Simulation summary

Q: What does r2SCAN+rVV10 give for Pb2ZrTiO6 (space group P4mm)?
A: The calculated minimum direct band gap is 3.31 eV.